DFT results

According to r2SCAN meta-GGA, Zr in the symmetric tilt Σ3(112)/[11̄0] GB of fcc Cu (A = 0.63 nm² per solute) (remark: this method missed its lab check) has a segregation energy from a substitutional site in bulk Cu (negative if bound) (most stable site) of -0.71 eV.